Calculated properties

Q: What does DFT (PBEsol) give for the band of the O-H stretch of weakly hydrogen-bonded OH bonded to Si (the higher in wavenumber of 2 such; 2 modes per cell) at the reacting site before the step Mo(CO)6 → Mo(CO)5* + CO on α-cristobalite SiO2(101) with 4.9 single silanols per nm² (1.6 nm² cell) (remark: not checked against measurements)?
A: The integrated IR absorption intensity per cell, polarised along the surface normal is 3.6 km/mol.